r2SCAN meta-GGA gives Cu2IrY6 (Immm, orthorhombic) an enthalpy of formation of -0.32 eV per atom.

r2SCAN meta-GGA gives HfInAgS3 (Cmcm, orthorhombic) an effective electron mass in the a direction of 0.21 mₑ, an electron effective mass along the b axis of 0.94 mₑ and a me* along c of 2.8 mₑ.

r2SCAN meta-GGA predicts that La2MnIr3Ge4 (P-4m2) has a highest spin moment in any atom-centred sphere of 3.69 Bohr magnetons.

r2SCAN shifted to the HSE06 gap predicts that CdMnLa2As2O2 (P-4m2, tetragonal) has an index of refraction at 589 nm for light polarized perpendicular to the c-axis of 3.69 and a refractive index at 589 nm for light polarized along c of 3.32.

r2SCAN meta-GGA predicts that MnMg2CaS4 (I4/mmm, tetragonal) has a size of the Mg NMR quadrupolar coupling CQ of 1.65 MHz, a maximum magnesium nuclear quadrupole resonance (NQR) frequency of 0.496 MHz, a Vzz(Mn) of -3.92 ×10²¹ V/m², an electric field gradient asymmetry η at the manganese nucleus of 0.00, a size of the Mn NMR quadrupolar coupling CQ of 31.3 MHz and a maximum manganese nuclear quadrupole resonance (NQR) frequency of 9.38 MHz.

r2SCAN meta-GGA predicts that Ni3MgLa2As4 (P-4m2, tetragonal) has a bulk resistivity times mean free path along the axis where the product is largest of 37.4 ×10⁻¹⁶ Ω m².

r2SCAN meta-GGA gives Sc6As3P2Se (C2/m) a free-carrier plasma frequency of 3.34 eV, an RMS Fermi velocity of 6.92 ×10⁵ m/s, a product of electrical resistivity ρ and carrier mean free path λ of 31.3 ×10⁻¹⁶ Ω m², a minimum plasma frequency of 2.96 eV, a largest intraband plasma frequency of 3.60 eV and a product of bulk resistivity and mean free path (ρ0λ) along the optimal axis of 27.6 ×10⁻¹⁶ Ω m².

r2SCAN meta-GGA predicts that InMg4Sc3 (Immm, orthorhombic) has a free-carrier plasma frequency of 2.81 eV, an RMS Fermi velocity of 3.42 ×10⁵ m/s, a product of electrical resistivity ρ and carrier mean free path λ of 24.0 ×10⁻¹⁶ Ω m², a minimum plasma frequency of 2.06 eV, a largest intraband plasma frequency of 3.82 eV and a product of bulk resistivity and mean free path (ρ0λ) along the optimal axis of 15.0 ×10⁻¹⁶ Ω m².

r2SCAN meta-GGA predicts that CoMnZrP2 (I-4m2, tetragonal) has a bulk modulus B of 213 GPa.

r2SCAN+rVV10 gives AgTa4S8 (Pm) an average volume per atom of 19.6 Å^3/atom.

r2SCAN+rVV10 predicts that CaSrSb2As2 (Pm, monoclinic) has an average volume per atom of 27.2 Å^3/atom.

r2SCAN meta-GGA gives Nb4CaO11 (P6322, hexagonal) a Vzz(Ca) of -0.045 ×10²¹ V/m², an electric field gradient asymmetry η at the calcium nucleus of 0.00, a size of the Ca NMR quadrupolar coupling CQ of 0.044 MHz and a maximum calcium nuclear quadrupole resonance (NQR) frequency of 0.009 MHz.